First-principles data

Within DFT-PBEsol, MoZn₄ in #229 is found to have a min. optical phonon freq. at Γ (imag. as negative) of -65.51 cm⁻¹.
Within DFT (LDA), L12 Ag₃In is found to have a min. optical phonon freq. at Γ (imag. as negative) of 100.4 cm⁻¹.
YAg2Ga2 in Fmmm was studied in DFT-PBEsol, where its mean atomic volume equals 19.0 A^3/atom.
CaLiPb in #139 was studied in PET-OMAD-S (machine-learned potential), where its bulk modulus B0 equals 29 GPa.
Within PET-OMAD-S (machine-learned potential), MgHgSe2 in Pmn21 is found to have a formation energy per atom of -0.70 eV/atom.
Within PBEsol+DMFT, ordered W₀.₅Mo₀.₅Si₀.₅Ge₁.₅ in #8 ([100] axis strained uniaxially by -1%) is found to have a largest persistent d-electron local moment in the paramagnet of 0.000 Bohr magnetons, a highest instantaneous on-site magnetic moment of the d electrons of 1.695 Bohr magnetons and a m*/m_band of 1.030.
Within PBEsol+D3(BJ), Al₃NP₂ in #44 (remark: without LO-TO splitting) is found to have an ω_max(Γ) of 669 cm⁻¹.
Within DFT-PBEsol, Sc4Ga3N7 in R3m is found to have a hole effective mass mh* harmonically averaged over directions of 0.646 m0, a VRH shear modulus G of 126.6 GPa, an E_VRH of 318.1 GPa, an elastic modulus C11 of 427.5 GPa and an elastic modulus C12 of 129.8 GPa.
Within DFT (LDA), SbTe₅ in #10 is found to have a density of electronic states g(E) within roughly 0.4 eV on either side of the Fermi level of 0.459 states/eV per atom.
Within HSE06+D3, AgCNO in #63 (+0.8% (010) biaxial strain) (remark: doubtful: it relaxed to a cell whose proportions differ from the given one's by over 8%; without LO-TO splitting) is found to have an ω_max(Γ) of 2286 cm⁻¹.
Within DFT (LDA), Zr4Te4SSe3 in Cm (remark: doubtful: it includes the strain energy of another functional's geometry) is found to have a formation energy per atom of -1.17 eV/atom.
MgNaSb in #216 was studied in CAM-B3LYP, where its theoretical energy band gap equals 4.26 eV.
Within HSE12s, Cd₂SnTe₃ in #31 is found to have a theoretical minimum direct band gap of 1.987 eV.
Within DFT-PBEsol, Be₃SeTe₄Zn₂ in #160 ([11-20] axis strained uniaxially by -1.5%) (remark: doubtful) is found to have a static dielectric constant of 9.6.
Ir2Cu3Al3 in P-62m was studied in DFT (LDA), where its density of electronic states g(E) within roughly 0.2 eV on either side of the Fermi level equals 0.275 states/eV per atom.
W2Ni in I4/mcm was studied in MACE-MPA-0 (machine-learned potential), where its VRH shear modulus G equals 68.54 GPa, its E_VRH equals 188.9 GPa, its elastic modulus C11 equals 339.8 GPa, its elastic modulus C12 equals 275.4 GPa, its elastic modulus C13 equals 178.7 GPa and its elastic modulus C33 equals 380.7 GPa.
ordered Mg₀.₂₅Cd₀.₂₅Hg₀.₅S in #156 was studied in r2SCAN-L, where its hole effective mass mh* harmonically averaged over directions equals 0.271 m0.
Within LAK, Th4N4Br3Cl in I4mm (remark: doubtful: it includes the strain energy of another functional's geometry) is found to have a formation energy per atom of -2.41 eV/atom.
BGaP₂ in #160 (+2% (0001) biaxial strain) was studied in hybrid DFT (HSE06), where its theoretical energy band gap equals 1.42 eV.
La₃MgN in #221 was studied in hybrid DFT (HSE06), where its bulk modulus B0 equals 58 GPa.
CuIr₄Pd₅ in #10 was studied in DFT-PBEsol, where its longitudinal wave velocity of the polycrystalline aggregate equals 5.048 km s⁻¹, its speed of sound (shear waves, polycrystal) equals 2.647 km s⁻¹ and its Debye temperature ΘD from the average sound velocity equals 365.2 K.
Within DFT-PBEsol, O₂Sn in #72 is found to have a min. optical phonon freq. at Γ (imag. as negative) of -89.28 cm⁻¹, a mean clamped-ion dielectric constant of 3.877 and a n_avg (long-wavelength limit, mean over directions) of 1.969. In experiments on O2Sn (P42/mnm), the refractive index is 1.997 (at 589 nm). In experiments on O2Sn (rutile, P42/mnm), the electronic permittivity is 4 (directional average).
Within hybrid DFT (HSE06), AlAuZr in #194 ([11-20] axis strained uniaxially by -3%) is found to have a theoretical energy band gap of 0.00 eV.
Zr2TaC3 in P-3m1 was studied in DFT-PBEsol, where its mean atomic volume equals 12.1 A^3/atom.